First-principles data

1. Ca₃La₂ (No. 166), neutral calcium vacancy defect (next to 9 Ca and 3 La), 35-site supercell, μ_Ca at the Ca-rich limit: LDA (remark: doubtful: it includes the strain energy of another functional's geometry) ΔE_f 1.35 eV
2. Ag2CrGaO4 (C2/m), neutral O vacancy (next to 1 Ag and 3 Ga), 32-atom cell, from the pure elements: PBEsol ΔE_f 3.85 eV
3. IrPt₂Zn (No. 65), neutral platinum vacancy defect, 32 atoms per supercell, pure elements as reference: PET-OMAD-S (machine-learned potential) ΔE_f 1.88 eV
4. Al₂TaNbO₈ (No. 8), neutral oxygen vacancy defect (site 6 of 8), 36 atoms per supercell, pure elements as reference: PBEsol ΔE_f 6.68 eV
5. La₂Pd₃Zn₄Al (No. 115), neutral palladium vacancy defect (5-fold site), 30 atoms per supercell, pure elements as reference: PET-OMat-S (machine-learned potential) ΔE_f 1.59 eV
6. Hg₆ZnSe₃Te₄ (No. 8), neutral selenium interstitial, 42 atoms per supercell, pure elements as reference: r2SCAN (remark: doubtful: it includes the strain energy of another functional's geometry) ΔE_f 1.10 eV
7. Sc₂ZrGa₉ (No. 123), neutral interstitial oxygen, 24 atoms per supercell, pure elements as reference: SevenNet-0 (machine-learned potential) ΔE_f -2.38 eV
8. Y₆ScAlN₈ (No. 10), neutral scandium on the yttrium site (site 4 of 4), 32 atoms per supercell, pure elements as reference: PET-OMAD-S+D3(BJ) (machine-learned potential) ΔE_f -0.16 eV
9. TiTaIr₂Co₄ (No. 25), neutral cobalt vacancy defect (site 1 of 4), 32 atoms per supercell, pure elements as reference: PBEsol ΔE_f 2.48 eV
10. GdFeSi (No. 129), neutral iron vacancy defect, 24 atoms per supercell, pure elements as reference: PBEsol ΔE_f 1.56 eV
11. HfPd2In (P4/mmm), neutral Pd vacancy, 32-atom cell, from the pure elements: r2SCAN ΔE_f 1.75 eV
12. BaPtP₂ (No. 10), neutral barium vacancy defect, 32 atoms per supercell, pure elements as reference: PET-MAD-S 1.6 (machine-learned potential) ΔE_f 3.26 eV
13. Sc₃PtZn₃Si₂ (No. 157), neutral scandium vacancy defect, 27 atoms per supercell, pure elements as reference: HSE06 (remark: doubtful: it includes the strain energy of another functional's geometry) ΔE_f 4.01 eV
14. In₂GaAlN₄ (No. 38), neutral nitrogen vacancy defect (next to 2 Ga and 2 In), 32 atoms per supercell, pure elements as reference: PET-OMat-S (machine-learned potential) ΔE_f 1.47 eV
15. MgSc₂HfN₄ (No. 10), neutral hafnium vacancy defect, 32 atoms per supercell, pure elements as reference: mBEEF (remark: doubtful: it includes the strain energy of another functional's geometry) ΔE_f 11.39 eV
16. LaCuPdSb₂ (No. 129), neutral antimony vacancy defect (4-fold site), 40 atoms per supercell, pure elements as reference: PET-MAD-S 1.6 (machine-learned potential) ΔE_f 0.61 eV
17. Hf₃CrAl₃Ge₂ (No. 157), neutral aluminum vacancy defect, 27 atoms per supercell, pure elements as reference: vdW-DF-cx (remark: doubtful: it includes the strain energy of another functional's geometry) ΔE_f 2.10 eV
18. TiSnS₄ (No. 164), neutral sulfur vacancy defect (site 4 of 4), 36 atoms per supercell, pure elements as reference: r2SCAN+D3(BJ) ΔE_f 1.98 eV
19. Sn₄Ge₉Si₃ (No. 1), neutral silicon interstitial, 32 atoms per supercell, pure elements as reference: HSE06 (remark: doubtful: it includes the strain energy of another functional's geometry) ΔE_f 2.75 eV
20. Mg₂Ga₂S₅ (No. 164), neutral gallium vacancy defect, 36 atoms per supercell, pure elements as reference: rVV10 ΔE_f 4.72 eV
21. Ag₆Cu₅Al (No. 38), neutral interstitial oxygen, 36 atoms per supercell, pure elements as reference: LDA (remark: doubtful: it includes the strain energy of another functional's geometry) ΔE_f -3.22 eV
22. SrAu₂Ga₂ (No. 129), neutral gold vacancy defect (4-fold site), 30 atoms per supercell, pure elements as reference: r2SCAN+SOC (remark: doubtful: it includes the strain energy of another functional's geometry) ΔE_f 1.12 eV
23. Yb₄Os₇Ge₆ (No. 229), neutral germanium vacancy defect, 34 atoms per supercell, pure elements as reference: HSE06 (remark: doubtful: it includes the strain energy of another functional's geometry) ΔE_f 3.30 eV
24. Ge₄Si₇C (No. 146), neutral silicon vacancy defect (site 5 of 5), 24 atoms per supercell, pure elements as reference: r2SCAN ΔE_f 1.92 eV
25. La₄Br₅Cl (No. 12), neutral lanthanum vacancy defect (next to 4 Br and 2 Cl), 30 atoms per supercell, pure elements as reference: HSE06 (remark: doubtful: it includes the strain energy of another functional's geometry) ΔE_f -0.10 eV
26. InGa₂AlSb₄ (No. 115), neutral indium on the aluminum site, 32 atoms per supercell, pure elements as reference: r2SCAN+rVV10 ΔE_f 0.13 eV
27. Y₆Ge₃Se₂Te (No. 12), neutral germanium vacancy defect (site 1 of 2), 36 atoms per supercell, pure elements as reference: PBEsol ΔE_f 2.07 eV
28. NbV₅Mo₂ (No. 139), neutral niobium vacancy defect, 32 atoms per supercell, pure elements as reference: r2SCAN+SOC ΔE_f 2.84 eV
29. Sc₂Co₃Al (No. 166), neutral aluminum vacancy defect, 24 atoms per supercell, pure elements as reference: PBEsol ΔE_f 2.95 eV
30. Sr₂Pt₃PdSi₄ (No. 115), neutral strontium on the platinum site (4-fold site), 30 atoms per supercell, pure elements as reference: SOGGA (remark: doubtful: it includes the strain energy of another functional's geometry) ΔE_f 2.78 eV
31. TiCu₄ZnAl₂ (No. 123), neutral aluminum on the zinc site, 32 atoms per supercell, pure elements as reference: vdW-DF2 (remark: doubtful: it includes the strain energy of another functional's geometry) ΔE_f -0.39 eV
32. Mg2BrI3 (Pm), neutral O interstitial, 24-atom cell, from the pure elements: LDA (remark: doubtful: it includes the strain energy of another functional's geometry) ΔE_f -0.59 eV